DFT results

1. cluster-model (Si10, H-capped, (100)-like) edge SiHF-Si bond under oxidation by H₂O₂ with HF in aqueous solution, extra explicit H2O: 3, etchant: 1 M and preassociated, oxidation: multistep: LC-ωPBE-D3(BJ)/SMD//B3LYP-D4 (remark: this method missed its lab check) ΔG‡ at 25 °C (maximum rise in G from the reactants or any prior minimum) 84.1 kJ/mol, common logarithm of the transition-state theory (TST) rate per bond per second with 1 molar pre-associated etchant at 25 °C -1.9